First-principles data

- amorphous SiO₂ surface at a coverage of 4.1 OH per nm², C atom (in a molecule with no bond to the surface; bonded to H, O and 2 C) of intact adsorbed iPrOH, θ = 0.69 nm⁻²: HSE06 ΔSCF on r2SCAN+rVV10 geometries (remark: its lab check passed, but had no case like this; one small patch, and a learned potential made the glass; the surface is metastable, as it has a lower form) core-level C 1s binding energy (from the vacuum level of the adsorbate-free surface, calibrated to one measured line) 292.11 eV